First-principles data

compound  space group  theory  remark  energy per atom referenced to the Cm structure [meV/atom]
wurtzite SiGe  P63mc  DFT (LDA)  doubtful: it includes the strain energy of another functional's geometry  9.42
SiC  P63/mmc  DFT-r2SCAN  doubtful: it includes the strain energy of another functional's geometry  -26.33